PBEsol predicts that monolayer SnSe (SnS type) (strained by +4% along armchair and clamped along zigzag, atoms relaxed from a polar structure) (remark: not checked against measurements) has a lattice parameter in the armchair direction of 4.406 angstrom, a unit-cell length along the zig-zag direction of 4.237 angstrom, an out-of-plane distance Δz between the two surface atomic planes of 2.70 angstrom, a metal off-centring along the armchair axis of 0.242 angstrom, an in-plane dipole moment per unit area (2D polarization) of 217 pC/m and an effective charge from the dipole moment per metal atom divided by its polar displacement of 5.2 e.